Simulation summary

## NaB(OH)4 (P2_1/c, no. 14)
r2SCAN+rVV10 results
44 component of the elastic stiffness tensor in Voigt notation: 15.3 GPa
55 component of the elastic stiffness tensor in Voigt notation: 20.6 GPa
66 component of the elastic stiffness tensor in Voigt notation: 5.0 GPa
15 component of the elastic stiffness tensor in Voigt notation: -3.3 GPa
25 component of the elastic stiffness tensor in Voigt notation: -4.4 GPa
35 component of the elastic stiffness tensor in Voigt notation: -0.5 GPa